DFT results

Crystal  Space group  Theory  Remark  Result
TaNiTi2  P4/mmm  rev-vdW-DF2  -  formation enthalpy -0.19 eV/atom
Ti2GeN  P6_3/mmc  r2SCAN  without LO-TO splitting  top zone-centre optical mode 585 cm-1